First-principles data

We ran r²SCAN on GaRuO₃ (P1̄, #2) and found that its ΔEf is -1.44 eV per atom.